First-principles data

We ran HSE06 on r²SCAN geometries on GaSb:Zn (F-43m, [Zn] = 1.1×10²¹ cm⁻³, 6.25% of the Ga sublattice) (periodically repeated neutral impurity, at the pure host's r2SCAN+rVV10 lattice constants, SOC not included) (remark: not checked against measurements) and found that its height of the L valley above the bottom of the conduction band in the pure host is 0.178 eV, its doping-induced change in the conduction valley offset E$_{L}$ − E$_{c}$ is -0.025 eV, its energy of the conduction-band valley 0.81 of the way from the zone centre to X in the undoped crystal, measured from the conduction-band edge is 0.527 eV and its change from undoped to doped in the band-edge-referenced energy of the conduction valley 0.81 of the way from the zone centre to X is -0.042 eV.